{"compound": "amorphous ternary oxide containing indium and gallium in a mole ratio of 1 to 2", "system": "O atom (bonded to 2 In and 2 Ga at 1.92 to 2.23 Å), defect-free, quenched sample 2", "method": "LAK on r2SCAN geometries", "remark": "such values missed their lab check; a learned potential made the glass", "electric quadrupole coupling constant C_Q of the O-17 nucleus [MHz]": 1.31}
{"compound": "surface reaction CCH2CHC* + O* ⟶ CCHCHC* + OH* on the Ru(0001) slab", "method": "harmonic transition-state theory on r2SCAN+rVV10//rev-vdW-DF2", "remark": "the same calculation in rev-vdW-DF2 missed its lab check on barriers", "common logarithm of the rate constant of the forward reaction in s⁻¹ per site, at 200 °C and unit coverages": -3.8, "common logarithm of the rate constant of the forward reaction in s⁻¹ per site, at 300 °C and unit coverages": -0.8, "common logarithm of the rate constant of the forward reaction in s⁻¹ per site, at 400 °C and unit coverages": 1.3, "300 °C reverse rate constant per site at unit coverages, log10(k/s⁻¹)": 1.4}
{"compound": "a-InGaZnO4 model prepared by cooling at 3 K/ps", "system": "O atom (bonded to 1 Ga and 3 Zn; 3.16 Å from the defect) at an O vacancy holding one H (charge +1; as H on metal; the missing O was bonded to 2 Ga and 1 Zn; nearest metals Ga at 1.7 Å, Zn at 1.8 Å, Ga at 2.1 Å, Zn at 3.6 Å and In at 3.6 Å)", "method": "r2SCAN", "remark": "not checked against measurements; a learned potential made the glass; includes a lasting rearrangement of the glass; without the cell's charged background, about 0.2 eV higher per unit of positive charge; with the core hole its sign may differ", "initial-state chemical shift of the O 1s binding energy from its mean in the defect-free film [eV]": 0.33, "O 1s binding energy shift in the initial-state approximation, relative to the same atom without the defect [eV]": 0.00}
{"compound": "wz-GaN:Ca,Ta with 8.33% Ca and 4.17% Ta as percentages of all cation sites", "system": "stress-free, one quasi-random Ga42Ca4Ta2N48 cell, single domain", "method": "r2SCAN", "remark": "not checked against measurements", "piezoelectric coefficient e33 [C/m²]": 0.93, "piezoelectric coefficient e31 [C/m²]": -0.40, "piezoelectric coefficient e15 [C/m²]": -0.27, "e31,f [C/m²]": -0.72}
{"compound": "Ge:As (Fd-3m, [As] = 2.0×10²⁰ cm⁻³, 0.463% of Ge sites)", "system": "periodic array of neutral dopants, at the undoped r2SCAN lattice, no spin-orbit coupling, conduction band edge taken at L", "method": "TASK on r2SCAN geometries", "remark": "the same calculation in HSE06 missed its lab check; the band edge that is followed isn't the host's outermost in this method", "theoretical band gap change of the undoped host at the same electron concentration in a jellium background [eV]": -0.004}
{"compound": "amorphous In-Ga-Zn oxide (In:Ga:Zn = 4:2:3)", "system": "O atom (bonded to 2 In, 1 Ga and 1 Zn at 1.84 to 2.61 Å), defect-free, quenched sample 2", "method": "r2SCAN with semicore states", "remark": "such values missed their lab check; a learned potential made the glass", "electric quadrupole coupling constant C_Q of the O-17 nucleus [MHz]": 3.77}
{"compound": "Ge", "space_group": "#194", "system": "V-on-Ge substitutional defect at the (0001)-plane I3 (T2) SF, charge +1", "method": "r2SCAN", "remark": "the charge may not stay on the guest", "μ(V) at the nearest site to the fault plane [μ_B]": 2.06, "magnetic moment of V far from the fault [μ_B]": 2.06}
{"compound": "PtSi", "space_group": "#62", "system": "interstitial Si", "method": "PBEsol + defect scattering theory", "remark": "not checked against measurements; the crystal distorts easily, so it may depend on the cell; a host atom left its site as it relaxed", "Δρ_0,avg/c in the dilute limit [μΩ cm per at.%]": 48.1, "specific residual resistivity along the a axis (dilute limit) [μΩ cm per at.%]": 48.5, "dilute-limit defect resistivity per at.% for current along b [μΩ cm per at.%]": 43.8, "c-axis residual resistivity per atomic percent in the dilute limit [μΩ cm per at.%]": 51.9}
{"compound": "reaction Mo(N(CH3)2)3(NH3)* → Mo(N(CH3)2)3* + NH3* on Mo/N-terminated β-Mo2N(001)", "method": "r2SCAN+rVV10//rev-vdW-DF2", "remark": "the same calculation in rev-vdW-DF2 missed its lab check", "barrier height from the adsorbed reactant to the transition state [eV]": 0.79}
{"compound": "NbAs", "space_group": "#109", "system": "free-standing (001) nanofilm (thickness 1.18 nm), 8 atomic layers, unlike faces with the top one Nb-terminated, with 8.3 O atoms/nm² adsorbed in an ordered layer on the top face, 300 K, current along the less conductive in-plane <100> axis", "method": "r2SCAN", "remark": "not checked against measurements; for the clean film: magnetic here, unlike the bulk, perhaps spuriously", "G_bal/G_bal,clean along the same crystal direction": 1.04}
{"compound": "clean (111) facet of Pt", "system": "reaction MoCl5 → MoCl4* + Cl* at a full inhibitor layer of 3-hexyne (bound by hexyne → C6H9* + ½ H2; 3.0 per nm²), 1.67 nm² cell, gas at 10 Pa", "method": "transition-state theory on rev-vdW-DF2//r2SCAN+rVV10", "remark": "not checked against measurements; a surface atom is drawn up, over an unknown barrier; an unconfirmed saddle; each molecule is taken to wait as the bound ion; with estimated vibrations", "log10 of the backward rate constant (s⁻¹) at 400 °C": 10.0}
{"compound": "hydrogen interstitial close to the amorphous HfO2/amorphous In3GaZn2O8 interface", "system": "0.2 Å into the amorphous HfO2 from interface 1, bonded to 1 O at charge +1, bonded to 1 In + 1 Zn at charge -1", "method": "TASK", "remark": "one site in one model; the same calculation in HSE06 missed its lab check", "E_t − E_v (+1/-1), a-In3GaZn2O8 [eV]": 2.02}